DFT results

GGA-PBE gives AlScSi2O7 in C2, monoclinic a ⟨d⟩ from the Al site to its 6 NNs of 1.949 angstrom.
GGA-PBE gives Ga2Al2SiO8 in C2/m, monoclinic a ⟨d⟩ from the Al site to its 6 NNs of 1.934 angstrom.
LDA predicts that GaAlY6N8 in C2/m, monoclinic has a ⟨d⟩ from the Al site to its 6 NNs of 2.193 angstrom.
GGA-PBE predicts that Al2GeSiO7 in Cm, monoclinic has a ⟨d⟩ from the Al site to its 6 NNs of 2.070 angstrom.